r²SCAN+rVV10 gives a shorted capacitor of tetragonal (P4mm) PbTiO3 (001) between SrO-ended SrRuO3(001) electrodes (17 cation planes thick, ending in TiO2, cubic perovskite SrRuO3 strained to fit the film, abrupt single-domain model, with Hf in place of all the outermost cations at its top interface, polarized away from the top interface, at the interface that the polarization points away from) (remark: not checked against measurements) an areal density of contacts from the film's Hf to the electrode's Sr of 26.6 per nm², a shortest length of contacts from the film's Hf to the electrode's Sr of 3.50 Å and a mean length of contacts from the film's Hf to the electrode's Sr of 3.50 Å.